Computed values

ordered Cd0.6Zn0.4S0.8Se0.2 in R3m, uniaxially strained by -1.5% along [11-20], zero transverse strain by r²SCAN (remark: without LO-TO splitting) → ω_max(Γ) 339 cm^-1
KNaMg2Si4O10F2 in C2/m, -1.5% uniaxial strain along [100] by r²SCAN (remark: without LO-TO splitting) → ω_max(Γ) 1152 cm^-1
AlInTeS5 in P1 by GGA-PBEsol (remark: without LO-TO splitting) → ω_max(Γ) 452 cm^-1
GaNaAs in C2/m, (001) biaxial strain, ε = -2% by B3LYP (remark: without LO-TO splitting) → ω_max(Γ) 268 cm^-1
Pb2AuNi in P-3m1 by r²SCAN (remark: without LO-TO splitting) → ω_max(Γ) 190 cm^-1
CuBaPF in P4/nmm by GGA-PBEsol (remark: without LO-TO splitting) → ω_max(Γ) 291 cm^-1
AgPdMg4 in P4/mmm by DFT-LDA (remark: without LO-TO splitting) → ω_max(Γ) 301 cm^-1
MoN (molybdenum mononitride) in P6_3/mmc, (10-10) biaxial strain, ε = +2.4% by GGA-PBEsol (remark: without LO-TO splitting) → ω_max(Γ) 565 cm^-1
NiPd7 in Fm-3m by r²SCAN (remark: without LO-TO splitting) → ω_max(Γ) 244 cm^-1
ZrBi2CaO6 in R3, external pressure of 3 GPa by r²SCAN (remark: without LO-TO splitting) → ω_max(Γ) 659 cm^-1
Au2CaSi in R-3m by PET-MAD-S 1.6 (machine-learned potential) (remark: without LO-TO splitting) → ω_max(Γ) 247 cm^-1
MoSi2-type AlAu2 by DFT-LDA (remark: without LO-TO splitting) → ω_max(Γ) 219 cm^-1